Simulation summary

FeB-type MnB, +2% equibiaxial strain in (100) by r2SCAN+rVV10 => magnetic moment per atom 1.04 μB/atom [experimental value: unstrained MnB (Pnma): saturation moment per atom 0.96 μB]
SrNi4O8 (space group R-3m) by rMS-RPBEl => magnetic moment per atom 0.15 μB/atom
TiFe2Co2Au (space group Imm2, orthorhombic), -1% equibiaxial strain in (001) by DFT (LDA) (remark: doubtful) => magnetic moment per atom 1.02 μB/atom
NiPtF6 (space group R-3, rhombohedral) by TASK => magnetic moment per atom 0.25 μB/atom [experimental value: saturation moment per atom 0.136 μB (LiSbF6 type, 4.2 K, magnetization vs 1/H)]
MnNbAl (space group P6_3/mmc, hexagonal), using the TiNbAl cell parameters by PBEsol+SOC => magnetic moment per atom 0.82 μB/atom
TiCuAl (space group Imma, orthorhombic) by hybrid DFT (HSE06) => magnetic moment per atom 0.49 μB/atom
Ba2IrPdO6 (space group Fm-3m), on the lattice of Ba2IrNiO6 by DFT (LDA) (remark: doubtful: a missing or small moment may come from starting with too little spin, or none) => magnetic moment per atom 0.00 μB/atom
Rh2FeGa (space group P4/mmm, tetragonal) by DFT (r2SCAN) => magnetic moment per atom 1.08 μB/atom